{"compound": "Y3Cu2Zn", "space_group": "P-3m1", "method": "r²SCAN", "width of the hyperbolic region [eV]": 0.00, "mean interband ε″ (800–2500 nm)": 30}
{"compound": "C6H12Cl2GeSe2", "space_group": "Cmc21", "method": "r2SCAN+rVV10", "energy above the hull (EAH) [meV/atom]": 98, "cohesive energy [eV per atom]": 3.97, "mass per unit volume [g/cm³]": 2.35}